With LDA, we obtain for Sr2EuAs4 (space group Fdd2, No. 43) (compare: elements) a calculated Eg (LDA) of 0.00 eV.